With DFT (r2SCAN), we obtain for In (space group P63/mmc) a volume-normalized absorption cross section of a small nanosphere in water (400–700 nm) of 3.1 μm²/μm³ and a volume-normalized absorption cross section of a small nanosphere in water (700–1350 nm) of 0.82 μm²/μm³.
With r²SCAN+rVV10 shifted to the HSE06 gap, we obtain for Br3 Cl1 Ru1 (space group Cmcm, orthorhombic) a long-wavelength index of refraction of 2.69, an ε∞ of 7.23, a refractive index at 589 nm of 3.50, a static electronic birefringence of 0.438, a double refraction for 589 nm light of 0.874 and an E_onset (direct absorption, α = 1/μm) of 1.86 eV.
Calculations on RbNpSnTe3 (space group P21/m) with r²SCAN+rVV10 yield an E above hull of 32 meV atom⁻¹, an atomisation energy per atom of 3.80 eV atom⁻¹, a calculated density of 5.78 g cm⁻³ and a formation enthalpy with spin-orbit coupling of -0.977 eV atom⁻¹.
Calculations on Pt12 Sn1 Y3 (space group P4/mmm, tetragonal) with DFT (r2SCAN) yield a L* of 80, an a* value of -1, a b* coordinate in CIELAB colour space of -6 and a chroma C* of 6.